DFT results

LDA predicts that ScSb3Se4Te2 (space group #160) has an elastic stiffness constant C13 of 24.58 GPa, an elastic stiffness constant C33 of 51.89 GPa, an elastic stiffness constant C44 of 24.85 GPa and a Poisson's ratio νH in the Hill approximation of 0.249.
PBE gives Zn4ZrP2As2 (space group P4/mmm) (remark: doubtful: it includes the strain energy of another functional's geometry) an enthalpy of formation of -0.2 eV per atom.
PBE+U gives Eu2Cd6Zn11 (space group #166) a magnetic moment of 0.0 μB per atom.
r2SCAN+rVV10 predicts that CoS (space group P4/nmm) (on the lattice of FeS) has a magnetic moment of 0.3 μB per atom.
MACE-MPA-0 (machine-learned potential) predicts that Mg2Co3Cu3C2 (space group #115) has a modulus of rigidity (Hill average) of 59.85 GPa, an aggregate Young's modulus Y (VRH) of 159.7 GPa, an elastic stiffness constant C11 of 284.0 GPa, an elastic stiffness constant C12 of 101.8 GPa, an elastic stiffness constant C13 of 99.89 GPa and an elastic stiffness constant C33 of 273.3 GPa.
PW91 gives TaWMo (space group #156) a DOS within ~0.2 eV of EF of 0.480 states/eV per atom and a ⟨vF⟩ of 7.160 10⁵ m/s.
PBE+U predicts that InNi3F7 (space group #74) has a magnetic moment of 0.0 μB per atom.
PBE gives Ga4N3F3 (space group #5) an enthalpy of formation of -1.1 eV per atom.